Calculated properties

| Formula | Space group | Theory | Remark | Result | measured |
|---|---|---|---|---|---|
| rhombohedral NiMn3O8 | R-3m, #166 | r2SCAN+U+rVV10 | - | m* of holes parallel to the (001) plane 2.9 mₑ; m*h,∥c 18 mₑ | - |
| monoclinic Fe2PS3 | Pm, #6 | r2SCAN meta-GGA | - | number of electrons in occupied 3d states per Fe atom 6.9; normalized first moment of the occupied Fe 3d projected density of states about EF -1.84 eV; number of electrons in occupied 3p states per P atom 3.4; normalized first moment of the occupied P 3p projected density of states about EF -4.02 eV; number of electrons in occupied 3p states per S atom 4.3; normalized first moment of the occupied S 3p projected density of states about EF -4.78 eV | - |
| hexagonal SrMn2Pt3 | P6/mmm, #191 | r2SCAN meta-GGA | - | absorptive part of the interband relative permittivity at 0.5 eV 62; absorptive part of the interband relative permittivity at 0.75 eV 48; absorptive part of the interband relative permittivity at 1 eV 47; absorptive part of the interband relative permittivity at 1.25 eV 21; absorptive part of the interband relative permittivity at 1.5 eV 16; absorptive part of the interband relative permittivity at 2 eV 21 | - |
| monoclinic Ca2Pd2Sn3 | C2/m, #12 | r2SCAN meta-GGA | - | optical dielectric constant (real part, 633 nm) -4.1; optical dielectric constant (imaginary part, 633 nm) 18 | - |
| hexagonal Li2Co12P7 | P-6, #174 | r2SCAN meta-GGA | - | number of electrons in occupied 3d states per Co atom 8.0; normalized first moment of the occupied Co 3d projected density of states about EF -2.20 eV; number of electrons in occupied 3p states per P atom 3.8; normalized first moment of the occupied P 3p projected density of states about EF -5.41 eV | - |
| Ce3Sn | Pm-3m | r2SCAN meta-GGA | - | absorptive part of the interband relative permittivity at 0.5 eV 78; absorptive part of the interband relative permittivity at 0.75 eV 55; absorptive part of the interband relative permittivity at 1 eV 48; absorptive part of the interband relative permittivity at 1.25 eV 40; absorptive part of the interband relative permittivity at 1.5 eV 25; absorptive part of the interband relative permittivity at 2 eV 21 | - |
| hexagonal SrAu5 | P6/mmm, #191 | r2SCAN meta-GGA | - | avg. Bader charge (Sr) 1.51 e; avg. Bader charge (Au) -0.30 e | - |
| cubic AgZn4In | F-43m, #216 | r2SCAN meta-GGA | metallic, and in good metals electrons carry most of the heat | Pugh's ductility index (B/G) 5.28; longitudinal wave speed cL 3.46 km/s; transverse wave speed cT 1.34 km/s; average sound speed v_avg 1.52 km/s; Debye temperature TD 179 K; minimum lattice thermal conductivity 0.53 W m⁻¹ K⁻¹ | - |
| hexagonal LaNi2Pt3 | P6/mmm, #191 | r2SCAN meta-GGA | - | average Bader volume per La atom 19.9 Å^3; average Bader volume per Ni atom 11.7 Å^3; average Bader volume per Pt atom 19.2 Å^3 | - |
| mullite-type NdMn2O5 | - | r2SCAN+U | 4f levels left out | hull distance 0.0 meV atom⁻¹; ρ 5.96 g/cm3; net non-4f magnetic moment 0.00 μB per formula unit | density 5.98 g/cm³ (X-ray) |
| YbPdH3 | Pm-3m | r2SCAN meta-GGA | - | reflection dip wavelength λ_dip 630 nm; reflectivity at the dip 25 % | - |
| orthorhombic Sr2NiIrGa4 | Amm2, #38 | r2SCAN meta-GGA | - | B0 66 GPa | - |
| cubic CrRh3Se4 | P-43m, #215 | r2SCAN meta-GGA | With all its spins parallel, the crystal lies 3.5 meV per spin above this order in r2SCAN, which is far more than in the model. So its spins don't follow the model, and none of these values can be relied on | mean Cr spin moment together with the spin it induces in its surroundings 1.03 μB | - |
| PdAg2Zn3 | P4/mmm | r2SCAN meta-GGA | - | absorptive part of the interband relative permittivity at 0.5 eV 58; absorptive part of the interband relative permittivity at 0.75 eV 29; absorptive part of the interband relative permittivity at 1 eV 11; absorptive part of the interband relative permittivity at 1.25 eV 6.6; absorptive part of the interband relative permittivity at 1.5 eV 3.7; absorptive part of the interband relative permittivity at 2 eV 1.8 | - |
| rhombohedral Ra3Mo2O6N2 | R-3m, #166 | r2SCAN shifted to the HSE06 gap | - | optical absorption edge at 1 μm⁻¹ (direct transitions only) 4.55 eV; calculated E_onset − Eg 0.15 eV; optical absorption edge at 10 μm⁻¹ (direct transitions only) 4.66 eV; 589 nm absorption coefficient due to k-conserving transitions 0.00 per μm; ideal PCE at 0.5 μm absorber thickness (direct transitions only) 0.0 % | - |
| orthorhombic KNb3O6(TeO3)2 | Pbcm, #57 | r2SCAN meta-GGA | - | avg. Bader charge (K) 0.90 e; avg. Bader charge (Nb) 2.89 e; avg. Bader charge (Te) 2.43 e; avg. Bader charge (O) -1.20 e | - |
| monoclinic Ca2Ag3Cl8 | C2/m, #12 | r2SCAN+rVV10 shifted to the HSE06 gap | - | long-wavelength limit of the optical refractive index n∞ 2.97; electronic dielectric constant 8.83; RI at 589 nm 1.55; birefringence Δn at long wavelengths 2.266; optical birefringence at 589 nm 0.642; optical absorption edge at 1 μm⁻¹ (direct transitions only) 0.65 eV | - |
| NiCuGa2 | Pnma | r2SCAN meta-GGA | - | ρλ product along the least favorable axis 19.6 ×10⁻¹⁶ Ω m² | - |
| orthorhombic BaCuCrSe3 | Cmcm, #63 | r2SCAN meta-GGA | - | Cu atomic magnetic moment μ(Cu) -0.03 μB; Cr atomic magnetic moment μ(Cr) 3.11 μB | - |
| cubic VCoNiAl | F-43m, #216 | r2SCAN meta-GGA | - | atomic volume 12.0 Å³ per atom | - |
| orthorhombic V2Ru5Ir | Amm2, #38 | r2SCAN meta-GGA | - | number of electrons in occupied 3d states per V atom 3.8; normalized first moment of the occupied V 3d projected density of states about EF -2.05 eV; number of electrons in occupied 4d states per Ru atom 7.2; normalized first moment of the occupied Ru 4d projected density of states about EF -2.91 eV; number of electrons in occupied 5d states per Ir atom 7.8; normalized first moment of the occupied Ir 5d projected density of states about EF -3.61 eV | - |
| orthorhombic La3Ga4Al4 | Immm, #71 | r2SCAN meta-GGA | - | La 5d partial density of states at the Fermi level per eV per La atom 0.60; La 4f partial density of states at the Fermi level per eV per La atom 0.054; Ga 4s partial density of states at the Fermi level per eV per Ga atom 0.013; Ga 4p partial density of states at the Fermi level per eV per Ga atom 0.16; Al 3p partial density of states at the Fermi level per eV per Al atom 0.14 | - |
| La12Ni5Bi | Immm | r2SCAN meta-GGA | - | avg. Bader charge (La) 0.79 e; avg. Bader charge (Ni) -1.54 e; avg. Bader charge (Bi) -1.76 e | - |
| monoclinic TiNbAu | P21/m, #11 | r2SCAN meta-GGA | - | total DOS at the Fermi energy calculated with SOC 0.80 per eV per atom | - |
| triclinic C10H22O2Sn | P-1, #2 | r2SCAN+rVV10 | - | Pugh's ductility index (B/G) 1.84; longitudinal wave speed cL 3.19 km/s; transverse wave speed cT 1.79 km/s; average sound speed v_avg 2.00 km/s; Debye temperature TD 292 K; minimum lattice thermal conductivity 0.91 W m⁻¹ K⁻¹ | - |
| monoclinic AgZnF5 | C2/c, #15 | r2SCAN with spin–orbit coupling | - | spin splitting of the valence band 0.00 meV; valence-band linear Rashba/Dresselhaus spin-splitting coefficient 0.00 eV Å; energy separation of the spin-split conduction bands 0.00 meV; spin-splitting strength α in the conduction band 0.00 eV Å | - |
| tetragonal LaCu2InSi | P4/nmm, #129 | r2SCAN meta-GGA | - | atomic volume 19.1 Å³ per atom | - |
| tetragonal LaPd2SiP | I4mm, #107 | r2SCAN meta-GGA | - | number of electrons in occupied 5d states per La atom 2.2; normalized first moment of the occupied La 5d projected density of states about EF -2.99 eV; number of electrons in occupied 4f states per La atom 0.2; normalized first moment of the occupied La 4f projected density of states about EF -2.34 eV; number of electrons in occupied 4d states per Pd atom 9.3; normalized first moment of the occupied Pd 4d projected density of states about EF -3.58 eV | - |
| brannerite-type magnesium metavanadate | C2/m, #12 | GW (G₀W₀@r2SCAN) | - | calculated minimum direct energy gap 4.55 eV; Z_VBM 0.72; Z(CBM) 0.73 | - |
| hexagonal Ba2Zn6Sn3 | P-62m, #189 | r2SCAN meta-GGA | - | optical dielectric constant (real part, 633 nm) 14; optical dielectric constant (imaginary part, 633 nm) 27 | - |
| C16H15N3O6 | P1 | r2SCAN+rVV10 | - | effective mass of holes at 11° to the a-axis 8.8 mₑ; hole effective mass along a direction 10° from [1−1−1] 26 mₑ; hole effective mass along a direction 23° from [1−11] 41 mₑ | - |
| tetragonal SrIn2Al2 | I4/mmm, #139 | r2SCAN meta-GGA | - | average Bader volume per Sr atom 21.2 Å^3; average Bader volume per In atom 33.4 Å^3; average Bader volume per Al atom 19.4 Å^3 | - |